DFT results

Within HSE06, neutral antimony on the strontium site (site 1 of 2) in Bi1 Sb5 Sr8 (space group I-4, #82) (28-atom supercell, referenced to the pure elements) (remark: doubtful: it includes the strain energy of another functional's geometry) is found to have a formation energy E$_{f}$ of 1.69 eV.
a (111)-oriented Ca2 Rh1 surface (space group Fm-3m, #225) (film thickness 11.8 Å) was studied in HSE06 (remark: doubtful: it includes the strain energy of another functional's geometry), where its E$_{surf}$ equals 0.53 J/m2.
Within TASK, neutral nitrogen on the carbon site (next to 6 Mo) in C2 Cr1 Mo3 N2 (space group P3m1, #156) (cell size N$_{atoms}$ = 32) is found to have a DOS near E$_{F}$ (about ±0.4 eV) of 0.364 states/eV per atom.
A neutral Te-on-Sn antisite (next to 1 Se and 5 Te) in Sn2Ge5Se3Te4 (space group P1) (28-atom cell) was studied in r²SCAN, where its average nearest-neighbor outward relaxation at the defect site equals 0.126 Å and its displacement d$_{max}$ of the most displaced host atom equals 0.958 Å.
Al1 Ga1 In6 Sb8 (space group Amm2, #38) was studied in M08-HX, where its computed VBM–CBM gap equals 2.91 eV.
A neutral vacancy on the strontium sublattice in Ga2 Pt3 Sr1 (space group P6/mmm, #191) (cell size N$_{atoms}$ = 36) was studied in r²SCAN, where its average nearest-neighbor outward relaxation at the defect site equals -0.014 Å and its displacement d$_{max}$ of the most displaced host atom equals 0.320 Å.
Within r²SCAN, tungsten replacing gallium in gallium arsenide (GaAs) (on 1 of 16 sublattice sites) is found to have an a of 5.676 Å, a ⟨d$_{NN}$⟩ (dopant site, 4-fold coordination) of 2.439 Å and a relative change in mean atomic volume of 0.496 %.
Within vdW-DF3-opt2, a (0001)-oriented B1 Pd6 Y2 surface (space group R-3m, #166) (film thickness 18.5 Å) (remark: doubtful: it includes the strain energy of another functional's geometry) is found to have an E$_{surf}$ of 1.51 J/m2.
Within optPBE-vdW, tellurium replacing germanium in cubic antiperovskite Ca$_{3}$GeO (on 1 of 8 sublattice sites) is found to have a computed HOMO-LUMO gap of 0.000 eV.
AlGa3N2PSb (space group Imm2) was studied in LDA (remark: doubtful: it includes the strain energy of another functional's geometry), where its formation energy referenced to the Amm2 phases of Ga$_{4}$N$_{2}$PSb and Al$_{4}$N$_{2}$PSb equals 5.108 meV atom⁻¹.
Bismuth replacing niobium in Cl6 Nb1 Rb2 (space group Fm-3m, #225) (on 1 of 4 sublattice sites) was studied in optB88-vdW (remark: doubtful: the average over energy may be far from the value at the Fermi level itself, and can even change the other way), where its DOS near E$_{F}$ (about ±0.4 eV) equals 0.627 states/eV per atom.
Within HSE06, a neutral hydrogen interstitial in Si2 Ta3 (space group P4/mbm, #127) (cell size N$_{atoms}$ = 30) is found to have a DOS near E$_{F}$ (about ±0.4 eV) of 0.412 states/eV per atom.
Within r2SCAN+D3(BJ), Cl4 F1 H1 La2 (space group C2/m, #12) (remark: doubtful) is found to have a harmonic average of the effective mass of holes over crystal directions of 3.434 mₑ.
Within PBEsol, a (11-20)-oriented C1 Cr1 N1 Zr1 surface (space group R3m, #160) (film thickness 4.7 Å) (remark: not the ground state) is found to have a DOS near E$_{F}$ (about ±0.2 eV) of 0.482 states/eV per atom, a spin polarization around the Fermi energy of 9.44 % and a largest atomic spin magnetic moment of 1.672 Bohr magnetons.
Tantalum replacing niobium (6-fold site) in Ca1 Nb3 O6 (space group Immm, #71) (on 1 of 12 sublattice sites) was studied in r²SCAN, where its DOS near E$_{F}$ (about ±0.4 eV) equals 0.324 states/eV per atom.
a (001)-oriented Al1 Zr4 surface (space group I4/m, #87) (film thickness 6.4 Å) was studied in PBEsol, where its vacuum work function equals 3.69 eV.
The (10-10) surface of TaIrAl (space group P-62m) (12.8 Å film) was studied in HSE06 (remark: doubtful: it includes the strain energy of another functional's geometry), where its E$_{surf}$ equals 2.84 J/m2.
a (110)-oriented Nb1 Ni1 Ta1 surface (space group Fmmm, #69) (film thickness 8.4 Å) was studied in PBEsol, where its E$_{surf}$ equals 2.81 J/m2.
Within HSE12, the (010) surface of La2AgCu (space group Pmn21) (22.4 Å film) is found to have a DOS near E$_{F}$ (about ±0.2 eV) of 0.554 states/eV per atom.
Nitrogen replacing boron (5-fold site) in B6 Rh8 Sr3 (space group Fmmm, #69) (on 1 of 12 sublattice sites) was studied in r2SCAN+SOC, where its DOS near E$_{F}$ (about ±0.4 eV) equals 0.260 states/eV per atom.
Copper replacing magnesium in Mg2 N2 Sr1 (space group P4mm, #99) (25% Cu doping) was studied in r²SCAN, where its total spin moment per cell equals 1 Bohr magnetons and its largest atomic spin magnetic moment equals 0.360 Bohr magnetons.
Arsenic replacing phosphorus (next to 4 N) in N6 O1 P4 (space group Pnnm, #58) (on 1 of 16 sublattice sites) was studied in GW (G0W0 from PBE), where its computed widest band gap in the vicinity of the Fermi level equals 6.296 eV and its computed HOMO-LUMO gap equals 6.296 eV.
Within HSE06+D3(BJ), S3 Se3 Sn4 Te2 (space group Pm, #6) is found to have a DOS near E$_{F}$ (about ±0.4 eV) of 0.136 states/eV per atom.
Within PBEsol, a (101)-oriented Hf1 Mo1 Si4 surface (space group P4/mmm, #123) (film thickness 12.0 Å) is found to have a vacuum work function of 4.81 eV.